1. c-boron nitride, interstitial Cr, charge-neutral: DFT-r2SCAN d(Cr–B) to the closest B atom 1.80 angstrom, 2nd to 3rd shortest Cr–B interatomic distance 1.81 angstrom, separation between chromium and its 4th closest neighboring boron atom 1.84 angstrom, chromium–nitrogen distance for the 2 closest nitrogen neighbors 1.95 angstrom, 3rd shortest Cr–N interatomic distance 1.96 angstrom, separation between chromium and its 4th closest neighboring nitrogen atom 1.98 angstrom